{"formula": "Co₄Fe", "sg": "I4/m", "case": "j: 0.4, double counting: fixed, bands: r2scan, kelvin: 600", "xc": "r2SCAN+DMFT at 600 K with J = 0.4 eV and a fixed double counting", "magnetic ions' share of the states at the poorer edge of the gap by DMFT, taken as 0 if there is no gap or a wide band sets it [%]": 0.00}
{"formula": "MnZn₃S₄(102) surface", "sg": "I4̄2m", "xc": "r2SCAN+rVV10", "ionization potential [eV]": 6.03}
{"formula": "Mg₃Li₂Si₂(011̄2) surface", "sg": "R3m", "xc": "r2SCAN", "surface energy [J/m2]": 0.68}
{"formula": "LiTcO4", "sg": "I-4", "xc": "r2SCAN+rVV10", "bulk modulus [GPa]": 2}
{"formula": "Au₇Mn", "sg": "I4/mmm", "xc": "r2SCAN", "density [g/cm³]": 17.24, "energy above competing phases [meV/atom]": 7, "cohesive energy [eV/atom]": 3.52, "states at Fermi level [per eV per atom]": 0.28}
{"formula": "icosahedral boron arsenide (B₆As)", "xc": "an optimally tuned hybrid with spin-orbit coupling", "calculated band gap [eV]": 3.61, "measured": "band gap 3.47 eV"}
{"formula": "IrCaF₆", "sg": "R3̄", "xc": "the RPA on formation and cohesion (on r2SCAN's orbitals)", "cohesive energy by the RPA [eV per atom]": 4.10, "formation energy by the RPA [eV per atom]": -2.46}
{"formula": "Pt₈Ni(301) surface", "sg": "I4/mmm", "xc": "r2SCAN", "work function [eV]": 5.54}
{"formula": "Pr2CoC", "sg": "Cmcm", "xc": "r2SCAN", "remark": "4f moments left out; the magnetic order is undecided", "largest atomic moment [μB]": 1.50, "magnetisation [T]": 0.12, "size of the spin polarisation at Fermi level [%]": 61, "lead of parallel spins over the best other order [meV per magnetic atom]": 0.0}
{"formula": "In₆Ba₄O₁₃", "sg": "Iba2", "xc": "PBEsol", "magnetic moment [μB/atom]": 0.00}
{"formula": "Al₂GaInO₆", "sg": "C2/c", "xc": "r2SCAN", "volume [Å³/atom]": 11.6}
{"formula": "WDyB₄", "sg": "Pbam", "xc": "r2SCAN", "remark": "4f levels left out", "calculated band gap [eV]": 0.26}